DFT results

We ran DFT (PBE) on CdZn11 (Pmm2, orthorhombic) and found that its longest distance from Cd to its first shell of neighbours is 2.981 Å.
When ordered Mg0.25Cd0.75Se (Amm2, orthorhombic) is calculated with DFT (PBE), the longest distance from Cd to its first shell of neighbours is 2.691 Å.
When Cd2MgO6Zn3 (Cm, monoclinic) ((100) in-plane biaxial strain of +1%) is calculated with DFT (PBE), the longest distance from Cd to its first shell of neighbours is 2.247 Å and the strain normal to the (100) plane is -1.171 %.
When Cd3PbSe4 (Cm, monoclinic) ((100) in-plane biaxial strain of +1.2%) is calculated with DFT-LDA, the longest distance from Cd to its first shell of neighbours is 2.802 Å and the strain normal to the (100) plane is -0.979 %.
We ran DFT (PBE) on As4Ba3Cd2 (C2/m, monoclinic) (-2.4% uniaxial deformation along [010]) and found that its longest distance from Cd to its first shell of neighbours is 2.874 Å and its mean transverse strain is 0.722 %.
When ordered Cd0.75Zn0.25S0.75Se0.25 (Pm, monoclinic) (+0.75% uniaxial deformation along [010]) is calculated with r2SCAN meta-GGA, the longest distance from Cd to its first shell of neighbours is 2.665 Å and the mean transverse strain is -0.252 %.
When ordered Cd0.5Zn0.5PtF6 (P-1, triclinic) ((001) in-plane biaxial strain of -4.5%) is calculated with DFT (PBE), the longest distance from Cd to its first shell of neighbours is 2.264 Å and the strain normal to the (001) plane is 5.373 %.
When CdMgBr2I2 (Pmm2) is calculated with PBE+D3(BJ), the longest distance from Cd to its first shell of neighbours is 2.790 Å.
We ran DFT (PBEsol) on CdHgSe3Zn (Imm2, orthorhombic) (-2.25% uniaxial deformation along [100]) and found that its longest distance from Cd to its first shell of neighbours is 2.618 Å and its mean transverse strain is 0.752 %.
When Ag2Cd (Immm, orthorhombic) is calculated with DFT (PBE), the longest distance from Cd to its first shell of neighbours is 3.048 Å.
We ran DFT (PBEsol) on Au10CdSn (C2, monoclinic) ((001) in-plane biaxial strain of +1.5%) and found that its longest distance from Cd to its first shell of neighbours is 2.989 Å and its strain normal to the (001) plane is -1.792 %.
We ran DFT (PBEsol) on CdZn3Te4 (Cm) (-0.75% biaxial strain in the (001) plane) and found that its longest distance from Cd to its first shell of neighbours is 2.786 Å and its strain normal to the (001) plane is 0.756 %.
When ordered Cd0.5Hg0.5ClBr (P2_1/m, monoclinic) (+1.6% uniaxial deformation along [010]) is calculated with PBE+D3(BJ), the longest distance from Cd to its first shell of neighbours is 2.807 Å and the mean transverse strain is -0.506 %.
We ran DFT (PBE) on Ag2CdTl (Pmm2, orthorhombic) (-3% uniaxial deformation along [100]) and found that its longest distance from Cd to its first shell of neighbours is 3.336 Å and its mean transverse strain is 0.835 %.
When CdHg5Te6 (C2) (+1% biaxial strain in the (001) plane) is calculated with DFT (PBE), the longest distance from Cd to its first shell of neighbours is 3.000 Å and the strain normal to the (001) plane is -0.439 %.
When BeCd4Se2Te3 (Cm) (+2% uniaxial strain along [001]) is calculated with r2SCAN meta-GGA, the longest distance from Cd to its first shell of neighbours is 2.853 Å and the mean transverse strain is -0.774 %.